Calculated properties

ordered LaPd2Sb0.5As1.5 in P-4m2 was studied in r²SCAN, where its ΔEf equals -0.96 eV per atom. MgPd2Cu in Fm-3m was studied in r²SCAN, where its ΔEf equals -0.48 eV per atom. Mn2 Nb3 Ru1 in P4/mmm was studied in r²SCAN, where its ΔEf equals -0.08 eV per atom. Within r2SCAN+rVV10, Cl8 Cu2 K1 V1 in P-1 is found to have a ΔEf of -1.30 eV per atom. Mg3Al in Imm2 was studied in r²SCAN, where its ΔEf equals 0.03 eV per atom. Ca3 Cl3 N1 in P21/m was studied in r²SCAN, where its ΔEf equals -2.20 eV per atom. ordered MnNiGe0.5Si0.5 in Pmc21 was studied in r²SCAN, where its ΔEf equals -0.42 eV per atom. Within r²SCAN, YAg6Ga2 in P4/mmm is found to have a ΔEf of -0.20 eV per atom. Within r²SCAN, Li2 O8 P2 Zr1 in P-3 is found to have a ΔEf of -2.78 eV per atom. Au1 Nb2 Pt1 in I4/mmm was studied in r²SCAN, where its ΔEf equals -0.39 eV per atom. Within r²SCAN, B2 Ir5 Ni1 Sc2 in P4/mbm is found to have a ΔEf of -0.75 eV per atom. Within r²SCAN, CaMgCu2 in R-3m is found to have a ΔEf of -0.05 eV per atom.